vapor-phase CH<sub>3</sub>OH addition to MoO<sub>2</sub>I<sub>2</sub> producing Mo(OHCH<sub>2</sub>O)(OH)I<sub>2</sub> by ωB97X-D3(BJ) → Hirshfeld charge on the Mo in the product 0.59 e, Hirshfeld charge on the C in the product 0.08 e
the gas-phase reaction MoO2Br2 + Si(OH)(CH3)(OSiH3)2 → MoO(OSi(CH3)(OSiH3)2)(OH)Br2, second reactant: a molecular model of a silanol beside a methyl; surface modeled: a low-k organosilicate by ωB97X-D3(BJ) (remark: the new group bends back onto the metal, which a surface may not allow) → Hirshfeld charge on the Mo in the product 0.89 e
gas-phase reaction MoO2Br2 + Si(OCH3)(OSiH3)3 → MoO(OSi(OSiH3)3)(CH3O)Br2, second reactant: a molecular model of a methoxy group; surface modeled: silica by ωB97X-D3(BJ) → Hirshfeld charge on the Mo in the product 0.89 e, Hirshfeld charge on the Si at the reaction site in the product 0.58 e
gas-phase oxidative addition Mo(CH2CHCH2)Cp(CO) + H2O → MoH(CH2CHCH2)Cp(OH)(CO) by ωB97X-D3(BJ) → Hirshfeld charge on the Mo in the product 0.47 e
gas-phase reaction MoO2Br2 + cyclo[CH2SiH2CH2SiH2] → MoO2(CH2SiH2CH2SiH2Br)Br, second reactant: a molecular model of a carbosilane ring of two Si; surface modeled: a low-k organosilicate by ωB97X-D3(BJ) (remark: the new group bends back onto the metal, which a surface may not allow) → Hirshfeld charge on the Mo in the product 0.83 e, Hirshfeld charge on the Si at the reaction site in the product 0.34 e
the gas-phase oxidative addition MoCp2 + SiH2Cl2 → Mo(SiH2Cl)Cp2Cl by ωB97X-D3(BJ) → Hirshfeld charge on the Mo in the product 0.38 e
vapor-phase SiH<sub>2</sub>Cl<sub>2</sub> addition to MoOCl<sub>4</sub> producing Mo(SiH<sub>2</sub>ClO)Cl<sub>5</sub> by ωB97X-D3(BJ) → Hirshfeld charge on the Mo in the product 0.80 e, Hirshfeld charge on the Si in the product 0.40 e
gas-phase reaction MoF6 + cyclo[CH2SiH2CH2SiH2] → Mo(CH2SiH2CH2SiH2F)F5, second reactant: a molecular model of a carbosilane ring of two Si; surface modeled: a low-k organosilicate by ωB97X-D3(BJ) → Hirshfeld charge on the Mo in the product 1.05 e, Hirshfeld charge on the Si at the reaction site in the product 0.42 e
the gas-phase reaction MoOF4 + SiH(OSiH3)3 → MoH(OSi(OSiH3)3)F4, second reactant: a molecular model of a hydride; surface modeled: silica by ωB97X-D3(BJ) → Hirshfeld charge on the Mo in the product 1.02 e, Hirshfeld charge on the Si at the reaction site in the product 0.62 e
vapor-phase NH<sub>3</sub> addition to MoO<sub>2</sub>Br<sub>2</sub> producing Mo(NH<sub>2</sub>O)(OH)Br<sub>2</sub> by ωB97X-D3(BJ) → Hirshfeld charge on the Mo in the product 0.64 e, Hirshfeld charge on the N in the product -0.10 e
gas-phase reaction Mo(CO)5 + SiH3OH → MoH(OSiH3)(CO)5, second reactant: a molecular model of a lone silanol, in its smallest model; surface modeled: silica by ωB97X-D3(BJ) → Hirshfeld charge on the Mo in the product 0.33 e
vapor-phase HCl addition to MoOF<sub>4</sub> producing Mo(OH)ClF<sub>4</sub> by ωB97X-D3(BJ) → Hirshfeld charge on the Mo in the product 1.05 e
the gas-phase insertion MoO2I2 + SiCl2 → MoO2(SiCl2I)I by ωB97X-D3(BJ) (remark: a species has a lower, rearranged form) → Hirshfeld charge on the Mo in the product 0.69 e, Hirshfeld charge on the Si in the product 0.16 e
bimolecular gas-phase insertion step SiH<sub>2</sub> + MoF<sub>5</sub> → Mo(SiH<sub>2</sub>F)F<sub>4</sub> by ωB97X-D3(BJ) → Hirshfeld charge on the Mo in the product 0.84 e, Hirshfeld charge on the Si in the product 0.33 e
the gas-phase reaction Mo(CO)5 + Si(NH2)(OSiH3)3 → MoH(NHSi(OSiH3)3)(CO)5, second reactant: a molecular model of an amino group on oxide; surface modeled: silicon oxynitride by ωB97X-D3(BJ) (remark: the product's new H bridges the metal and a ligand's carbon) → Hirshfeld charge on the Mo in the product 0.33 e
the gas-phase oxidative addition MoCp(CO)(NO) + SiH2Cl2 → MoH(SiHCl2)Cp(CO)(NO) by ωB97X-D3(BJ) (remark: the bond is only partly broken in the product) → Hirshfeld charge on the Mo in the product 0.34 e
the gas-phase insertion MoF5 + SiCl2 → Mo(SiCl2F)F4 by ωB97X-D3(BJ) → Hirshfeld charge on the Mo in the product 0.84 e, Hirshfeld charge on the Si in the product 0.31 e
gas-phase reaction MoOCl4 + cyclo[CH2SiH2CH2SiH2] → MoO(CH2SiH2CH2SiH2Cl)Cl3, second reactant: a molecular model of a carbosilane ring of two Si; surface modeled: a low-k organosilicate by ωB97X-D3(BJ) → Hirshfeld charge on the Mo in the product 0.80 e, Hirshfeld charge on the Si at the reaction site in the product 0.35 e
gas-phase oxidative addition MoCp(CO)(NO) + SiH2Cl2 → Mo(SiH2Cl)CpCl(CO)(NO) by ωB97X-D3(BJ) → Hirshfeld charge on the Mo in the product 0.37 e
vapor-phase H<sub>2</sub>O addition to MoOCl<sub>4</sub> producing Mo(OH)<sub>2</sub>Cl<sub>4</sub> by ωB97X-D3(BJ) → Hirshfeld charge on the Mo in the product 0.84 e